Task: estimate the r²SCAN result for interstitial Ta at the Lomer edge dislocation in Si (space group Fd-3m) (Burgers vector 1/2⟨110⟩, line along ⟨110⟩, glide plane (001), core structure: 5/7 ring, one defect per 15.4 Å of line) (remark: this method missed its lab check; the crystal between the cell's cores is strongly sheared).
Answer: dislocation binding energy with the Fermi level at the middle of the band gap, positive if attractive, defect charge 0 in the bulk and -1 at the dislocation core 1.36 eV, dislocation binding energy of the defect with charge +1, positive if attractive 1.10 eV, dislocation binding energy of the defect with charge 0, positive if attractive 1.24 eV and dislocation binding energy of the defect with charge -1, positive if attractive 1.62 eV